Calculations on tetragonal P42/nmc HfO2 with La substituting 18.8% of the cation sites and charge-compensating vacancies on 4.69% of the O sites (fully relaxed Hf26La6O61 supercell, one special quasi-random structure) with HSE06 on r2SCAN+rVV10 geometries (remark: the same calculation in r2SCAN+rVV10 missed its lab check; the polar phase is strongly distorted; the tetragonal cell is distorted, and is tetragonal only on average) yield a ΔE vs. Pca2_1 of -45.8 meV per formula unit. Calculations on antipolar orthorhombic (Pbca) HfO2 with Nb on 3.12% of the cation sites and N on 1.56% of the anion sites (stress-free, one quasi-random Hf31NbO63N cell) with DFT (LDA) (remark: not checked against measurements) yield a ΔE vs. Pca2_1 of -16.3 meV per formula unit. With DFT (LDA), we obtain for antipolar orthorhombic (Pbca) HfO2 with Y on 3.12% of the cation sites and Ta on 3.12% of the cation sites (stress-free, one quasi-random Hf30YTaO64 cell) (remark: not checked against measurements) a ΔE vs. Pca2_1 of -18.9 meV per formula unit. With DFT-r2SCAN, we obtain for HfO2:Ta,N (Pbcn, Ta cation fraction 6.25%, N anion fraction 3.12%) (fully relaxed Hf30Ta2O62N2 supercell, one special quasi-random structure) (remark: not checked against measurements) a ΔE vs. Pca2_1 of 8.8 meV per formula unit. With HSE06 on r2SCAN+rVV10 geometries, we obtain for cerium-doped HfO2, orthorhombic, space group Pbcn (No. 60), 3.12% cation-site doping (fully relaxed Hf31CeO64 supercell, one special quasi-random structure) (remark: not checked against measurements) a ΔE vs. Pca2_1 of -2.5 meV per formula unit. Calculations on monoclinic (P21/c) HfO2 with N on 9.38% of the anion sites and compensating vacancies on 4.69% of the O sites (stress-free, Hf32O55N6 cell) with HSE06 on r2SCAN+rVV10 geometries (remark: not checked against measurements) yield a ΔE vs. Pca2_1 of -62.0 meV per formula unit. Calculations on tetragonal (P42/nmc) ZrO2 co-doped with 6.25 at.% Y and 6.25 at.% Nb (cation basis) (fully relaxed Zr28Y2Nb2O64 supercell, one special quasi-random structure) with DFT-PBEsol (remark: the same calculation in r2SCAN+rVV10 missed its lab check) yield a ΔE vs. Pca2_1 of 11.5 meV per formula unit. Calculations on Hf0.5Zr0.5O2 in the monoclinic P21/c phase with cation-site fractions of 12.5% Y and 6.25% Ce and a compensating O-site vacancy fraction of 3.12% (fully relaxed Hf13Zr13Y4Ce2O62 supercell, one special quasi-random structure) with DFT-PBEsol (remark: not checked against measurements; the polar phase is strongly distorted; a more distorted form of the stress-free polar phase is lower; the monoclinic phase is strongly distorted) yield a ΔE vs. Pca2_1 of -16.2 meV per formula unit. Calculations on P42/nmc ZrO2 containing 12.5 cation% Mo and compensating cation vacancies on 6.25% of the cation sites (fully relaxed Zr26Mo4O64 supercell, one special quasi-random structure) with HSE06 on r2SCAN+rVV10 geometries (remark: the same calculation in r2SCAN+rVV10 missed its lab check; the tetragonal cell is distorted, and is tetragonal only on average) yield a ΔE vs. Pca2_1 of -3.4 meV per formula unit. With DFT-r2SCAN, we obtain for C-doped m-Hf0.5Zr0.5O2 (P21/c), 12.5 cat% C (fully relaxed Hf14Zr14C4O64 supercell, one special quasi-random structure) (remark: not checked against measurements) a ΔE vs. Pca2_1 of -44.3 meV per formula unit. Calculations on antipolar o-Hf0.5Zr0.5O2 (Pbca) with uncompensated V_O on 3.12% of O sites (fully relaxed Hf16Zr16O62 supercell, one special quasi-random structure) with r2SCAN+rVV10 (remark: not checked against measurements) yield a ΔE vs. Pca2_1 of -18.8 meV per formula unit. With DFT (LDA), we obtain for tetragonal (P42/nmc) ZrO2 with Al on 3.12% of the cation sites, Ga on 3.12% of the cation sites and compensating vacancies on 1.56% of the O sites (stress-free, one quasi-random Zr30AlGaO63 cell) (remark: the same calculation in r2SCAN+rVV10 missed its lab check) a ΔE vs. Pca2_1 of -20.0 meV per formula unit. Calculations on monoclinic (P21/c) HfO2 with Zr on 50% of the cation sites, with the dopants filling adjacent cation planes in turn, normal to the polar phase's b axis (stress-free, Hf16Zr16O64 cell) with DFT (LDA) (remark: not checked against measurements) yield a ΔE vs. Pca2_1 of -43.8 meV per formula unit. Calculations on tetragonal (P42/nmc) HfO2 with Yb on 6.25% of the cation sites and compensating vacancies on 1.56% of the O sites (stress-free, one quasi-random Hf30Yb2O63 cell) with HSE06 on r2SCAN+rVV10 geometries (remark: the same calculation in r2SCAN+rVV10 missed its lab check) yield a ΔE vs. Pca2_1 of 41.4 meV per formula unit. With HSE06 on r2SCAN+rVV10 geometries, we obtain for tetragonal (P42/nmc) HfO2 co-doped with 6.25 at.% Gd and 6.25 at.% Ta (cation basis) (fully relaxed Hf28Gd2Ta2O64 supercell, one special quasi-random structure) (remark: the same calculation in r2SCAN+rVV10 missed its lab check; the tetragonal cell is distorted, and is tetragonal only on average) a ΔE vs. Pca2_1 of 46.6 meV per formula unit. Calculations on monoclinic (P21/c) ZrO2 with In on 6.25% of the cation sites and Ta on 6.25% of the cation sites (stress-free, one quasi-random Zr28In2Ta2O64 cell) with r2SCAN+rVV10 (remark: not checked against measurements) yield a ΔE vs. Pca2_1 of -28.1 meV per formula unit.